DFT results

Ta at the Σ5 (210)[001] symmetric tilt grain boundary in fcc Ir, substituting for Ir 1.9 Å from the boundary plane, one solute atom per 0.83 nm² | r²SCAN (remark: this method missed its lab check) | segregation energy relative to a substitutional site in bulk Ir (negative = favorable segregation) -0.05 eV